Simulation summary

- monoclinic BaZnCoF7 in #14: PBEsol+DMFT at 600 K magnetic-ion contribution to the states at the poorer edge of that gap 10 %